## PdNi4Cu3 (P2/c)
GGA-PBEsol results
D(E) averaged from about 0.4 eV below to about 0.4 eV above EF: 1.230 states/eV per atom
maximum local spin moment: 0.477 μB

## gamma-H4NBr (P4/nmm), sheet, 1 layer
DFT-LDA results
cleavage energy: 0.46 J/m^2

## Sr2GaSiN (P2_1/m)
SCAN results
calculated band-gap energy: 0.26 eV

## BaNi2Si(100) (Pmmn), 10.0 Å thick film
HSE06 hybrid DFT results
E_vac − EF: 2.57 eV

## ZrCuGe2 (P4/nmm), Pd on the Cu site, 1/8 substitution
SevenNet-0 (machine-learned potential) results
substitutional energy: -0.77 eV

## Y2Sc3InN6 (Pm), neutral Y vacancy (site 1 of 2), 24-atom cell, from the pure elements
GGA-PBEsol results
remark: doubtful
formation energy E_f: 9.22 eV

## SrCa2Au (P4/mmm), neutral vacant Ca site, 32 atoms per supercell
r2SCAN meta-GGA results
D(E) averaged from about 0.4 eV below to about 0.4 eV above EF: 0.853 states/eV per atom

## Pt3Cu2 (R-3m), (0001) surface, 10.8 Å film
r2SCAN meta-GGA results
γ_surf: 1.05 J/m^2

## Ti2Co3Ni4Al5 (P4mm), Li on the Ni site (site 3 of 4), Li doping level: 25%
DFT-LDA results
D(E) averaged from about 0.4 eV below to about 0.4 eV above EF: 0.693 states/eV per atom
net spin magnetic moment per cell: 0.000 μB
maximum local spin moment: 0.000 μB

## BaAuSn (P-6m2)
SG4 results
D(E) averaged from about 0.2 eV below to about 0.2 eV above EF: 0.504 states/eV per atom
⟨vF⟩: 4.870 10⁵ m/s

## Y2FeC2 (C2/m)
r2SCAN meta-GGA results
cell length a: 10.91 angstrom
length of lattice vector b: 5.066 angstrom
unit cell dimension c: 6.681 angstrom

## BaAg2VSeS3 (P1)
PBEsol+DMFT results
largest long-lived d-shell local moment in the paramagnetic state: 1.259 μB
largest instantaneous d-shell magnetic moment: 2.012 μB
quasiparticle mass enhancement: 2.299